crystal, case, method, remark, result
an O vacancy with 2 Al in place of 2 Hf beside it near the interface of amorphous HfO2 on amorphous InGaZnO4, 5.7 Å into the amorphous HfO2 from interface 1, TASK, one site in one model; a metastable level in HSE06; the defect moves or rebonds away from this site; includes a wider rearrangement of the stack; involves a charge at which the stack's own anions bond to each other; the same calculation in HSE06 missed its lab check, "E(+3/+2) − EV, with EV of amorphous InGaZnO4 1.01 eV"
O vacancy with added N near the amorphous Al2O3/amorphous InGaZnO4 interface, "in the amorphous InGaZnO4, 0.7 Å away from interface 2", TASK, one site in one model; a metastable level in HSE06; the passivant doesn't stay bonded at the defect; includes a wider rearrangement of the stack; an unsure charge correction; the same calculation in HSE06 missed its lab check, "E(+4/+3) − EV, with EV of amorphous InGaZnO4 1.35 eV"
nitrogen substituting for oxygen near the interface of amorphous SiO2 on amorphous InGaZnO4, "z = 6.5 Å into a-InGaZnO4 (z = 0 at interface 1), bonding neighbors: 1 Ga, 1 In, 1 Zn", HISS, one site in one model; includes a wider rearrangement of the stack; a lower state of another sort isn't counted; not converged with the cell's size; an unsure charge correction; the same calculation in HSE06 missed its lab check, "E(+5/+4) − EV, with EV of amorphous InGaZnO4 1.77 eV"